First-principles data

Sc2LaBaO6 in Fm-3m, cubic by GGA-PBEsol => formation energy -3.13 eV per atom